Calculated properties

Pb2ScNbO6 [P4/mmm] was studied in MACE-MPA-0+D3(BJ) (machine-learned potential), where its softest optical mode frequency at q = 0 (negative if unstable) equals -191.5 cm-1.
Al3As2Sb [No. 44] (uniaxial [100] strain of +2.4%) was studied in LDA, where its softest optical mode frequency at q = 0 (negative if unstable) equals 77.55 cm-1.
WMoSe2Te2 [P3m1] (+2.25% biaxial strain in the (0001) plane, other dimensions held) was studied in r2SCAN+rVV10, where its softest optical mode frequency at q = 0 (negative if unstable) equals 13.52 cm-1.
cubic perovskite SrNbO3 [Pm-3m] (at 5 GPa) was studied in RPBE, where its softest optical mode frequency at q = 0 (negative if unstable) equals 107.3 cm-1.
Within SevenNet-l3i5 (machine-learned potential), LaLuAl2O6 [No. 164] is found to have a softest optical mode frequency at q = 0 (negative if unstable) of 84.23 cm-1.
HfSiO4 [No. 216] was studied in GGA-PBEsol (remark: doubtful), where its softest optical mode frequency at q = 0 (negative if unstable) equals 54.30 cm-1.
TiS2 [P-3m1] (+3% biaxial strain in the (0001) plane) was studied in GFN1-xTB (tight binding) (remark: doubtful: it relaxed to a cell whose proportions differ from the given one's by over 8%), where its softest optical mode frequency at q = 0 (negative if unstable) equals 206.2 cm-1.
Cd2Zn3Se2Te3 [No. 160] was studied in PET-OMAD-S (machine-learned potential), where its softest optical mode frequency at q = 0 (negative if unstable) equals 25.84 cm-1.